Calculated properties

La3Ga3Ge in #44
functional: r2SCAN meta-GGA
elastic stiffness C44: 36.7 GPa
elastic stiffness C55: 37.4 GPa
elastic stiffness C66: 50.7 GPa

SmCo2Ge2 in I4/mmm
functional: r2SCAN meta-GGA
elastic stiffness C11: 213 GPa
elastic stiffness C12: 54.1 GPa
elastic stiffness C13: 85.1 GPa
elastic stiffness C33: 191 GPa
elastic stiffness C44: 82.7 GPa
elastic stiffness C66: 76.5 GPa

LiEu2Si3 in #12
functional: r2SCAN meta-GGA
elastic stiffness C46: -4.4 GPa

Ti4RhPd3 in #123
functional: r2SCAN meta-GGA
elastic stiffness C11: 283 GPa
elastic stiffness C12: 83.8 GPa
elastic stiffness C13: 142 GPa
elastic stiffness C33: 258 GPa
elastic stiffness C44: 74.5 GPa
elastic stiffness C66: 33.3 GPa

Hf5ZrN6 in #12
functional: r2SCAN meta-GGA
elastic stiffness C11: 486 GPa
elastic stiffness C12: 155 GPa
elastic stiffness C13: 193 GPa
elastic stiffness C22: 487 GPa
elastic stiffness C23: 192 GPa
elastic stiffness C33: 449 GPa

Zn3(BO3)2 in #15
functional: r2SCAN meta-GGA
elastic stiffness C44: 44.0 GPa
elastic stiffness C55: 28.0 GPa
elastic stiffness C66: 20.6 GPa
elastic stiffness C15: 2.8 GPa
elastic stiffness C25: 8.8 GPa
elastic stiffness C35: 44.4 GPa

NASICON-type CaHf4(PO4)6
functional: r2SCAN meta-GGA
elastic stiffness C15: 0.6 GPa

La8Cu3O16 in #1
functional: r2SCAN meta-GGA
elastic stiffness C11: 256 GPa
elastic stiffness C12: 110 GPa
elastic stiffness C13: 109 GPa
elastic stiffness C22: 241 GPa
elastic stiffness C23: 63.6 GPa
elastic stiffness C33: 251 GPa

Ba4SbS2 in Cmcm
functional: r²SCAN+rVV10
elastic stiffness C11: 66.0 GPa
elastic stiffness C12: 25.0 GPa
elastic stiffness C13: 20.2 GPa
elastic stiffness C22: 46.5 GPa
elastic stiffness C23: 23.7 GPa
elastic stiffness C33: 51.9 GPa

CsPdCl3 in #72
functional: r²SCAN+rVV10
elastic stiffness C11: 59.0 GPa
elastic stiffness C12: 20.4 GPa
elastic stiffness C13: 9.0 GPa
elastic stiffness C22: 36.1 GPa
elastic stiffness C23: 9.3 GPa
elastic stiffness C33: 14.6 GPa

CeAsS in Pnma
functional: r2SCAN meta-GGA
elastic stiffness C11: 129 GPa
elastic stiffness C12: 36.6 GPa
elastic stiffness C13: 26.3 GPa
elastic stiffness C22: 155 GPa
elastic stiffness C23: 52.5 GPa
elastic stiffness C33: 124 GPa

C9H18N4O6 in #1
functional: r²SCAN+rVV10
elastic stiffness C44: 9.9 GPa
elastic stiffness C55: 9.6 GPa
elastic stiffness C66: 13.7 GPa
elastic stiffness C14: 2.9 GPa
elastic stiffness C15: 3.2 GPa
elastic stiffness C16: -6.6 GPa

La3CuAg3 in #44
functional: r2SCAN meta-GGA
elastic stiffness C11: 57.0 GPa
elastic stiffness C12: 39.0 GPa
elastic stiffness C13: 41.3 GPa
elastic stiffness C22: 81.3 GPa
elastic stiffness C23: 58.4 GPa
elastic stiffness C33: 74.6 GPa

NdBi2O4Br in #123
functional: r2SCAN meta-GGA
elastic stiffness C11: 164 GPa
elastic stiffness C12: 82.1 GPa
elastic stiffness C13: 31.1 GPa
elastic stiffness C33: 79.9 GPa
elastic stiffness C44: 22.2 GPa
elastic stiffness C66: 77.5 GPa

PtC10N2H8Cl2F2 in #2
functional: r²SCAN+rVV10
elastic stiffness C45: 2.4 GPa
elastic stiffness C46: 0.1 GPa
elastic stiffness C56: -1.3 GPa

Sc2ZrRh4Zn in #166
functional: r2SCAN meta-GGA
elastic stiffness C11: 250 GPa
elastic stiffness C12: 125 GPa
elastic stiffness C13: 121 GPa
elastic stiffness C33: 252 GPa
elastic stiffness C44: 59.1 GPa
elastic stiffness C14: -3.5 GPa

Fe2HfGe in #225
functional: r2SCAN meta-GGA
elastic stiffness C11: 324 GPa
elastic stiffness C12: 69.4 GPa
elastic stiffness C44: 120 GPa

ZrO2 in #61
functional: r2SCAN meta-GGA
elastic stiffness C11: 233 GPa
elastic stiffness C12: 163 GPa
elastic stiffness C13: 112 GPa
elastic stiffness C22: 268 GPa
elastic stiffness C23: 176 GPa
elastic stiffness C33: 262 GPa

C12H26N6O8 in P-1
functional: r²SCAN+rVV10
elastic stiffness C44: 18.6 GPa
elastic stiffness C55: 30.1 GPa
elastic stiffness C66: 15.2 GPa
elastic stiffness C14: -3.7 GPa
elastic stiffness C15: 26.0 GPa
elastic stiffness C16: 5.3 GPa

ZnSn(BO3)2 in #148
functional: r2SCAN meta-GGA
elastic stiffness C11: 352 GPa
elastic stiffness C12: 133 GPa
elastic stiffness C13: 100 GPa
elastic stiffness C33: 212 GPa
elastic stiffness C44: 57.2 GPa
elastic stiffness C14: 14.5 GPa

beta-Ta2H in #21
functional: r2SCAN meta-GGA
elastic stiffness C44: 54.6 GPa
elastic stiffness C55: 81.5 GPa
elastic stiffness C66: 84.3 GPa

BaGa2Si2O8 in #15
functional: r2SCAN meta-GGA
elastic stiffness C11: 140 GPa
elastic stiffness C12: 42.8 GPa
elastic stiffness C13: 66.9 GPa
elastic stiffness C22: 165 GPa
elastic stiffness C23: 55.3 GPa
elastic stiffness C33: 116 GPa

ZrTiGe in P-62m
functional: r2SCAN meta-GGA
elastic stiffness C11: 254 GPa
elastic stiffness C12: 71.9 GPa
elastic stiffness C13: 102 GPa
elastic stiffness C33: 189 GPa
elastic stiffness C44: 103 GPa

Ti3Mn8In in Cm
functional: r2SCAN meta-GGA
elastic stiffness C11: 168 GPa
elastic stiffness C12: 12.6 GPa
elastic stiffness C13: 26.1 GPa
elastic stiffness C22: 187 GPa
elastic stiffness C23: 11.0 GPa
elastic stiffness C33: 198 GPa

Ni3AuP8 in #148
functional: r2SCAN meta-GGA
elastic stiffness C15: -2.6 GPa

Sr2Hf3O8 in #12
functional: r2SCAN meta-GGA
elastic stiffness C46: -1.6 GPa

WMoFeB2 in #44
functional: r2SCAN meta-GGA
elastic stiffness C44: 156 GPa
elastic stiffness C55: 256 GPa
elastic stiffness C66: 232 GPa

ScAu4 in #87
functional: r2SCAN meta-GGA
elastic stiffness C11: 181 GPa
elastic stiffness C12: 121 GPa
elastic stiffness C13: 127 GPa
elastic stiffness C33: 184 GPa
elastic stiffness C44: 65.4 GPa
elastic stiffness C66: 46.5 GPa

MgZn2S3 in #36
functional: r2SCAN meta-GGA
elastic stiffness C11: 112 GPa
elastic stiffness C12: 56.1 GPa
elastic stiffness C13: 45.2 GPa
elastic stiffness C22: 112 GPa
elastic stiffness C23: 45.6 GPa
elastic stiffness C33: 125 GPa

BaRh3Zn2 in #191
functional: r2SCAN meta-GGA
elastic stiffness C11: 173 GPa
elastic stiffness C12: 85.0 GPa
elastic stiffness C13: 86.3 GPa
elastic stiffness C33: 214 GPa
elastic stiffness C44: 54.2 GPa

C5H15NO6P2 in #2
functional: r²SCAN+rVV10
elastic stiffness C45: 1.5 GPa
elastic stiffness C46: -0.4 GPa
elastic stiffness C56: 0.4 GPa

Sn2GeSe3 in #71
functional: r²SCAN+rVV10
elastic stiffness C11: 106 GPa
elastic stiffness C12: 10.0 GPa
elastic stiffness C13: 59.6 GPa
elastic stiffness C22: 153 GPa
elastic stiffness C23: 10.7 GPa
elastic stiffness C33: 105 GPa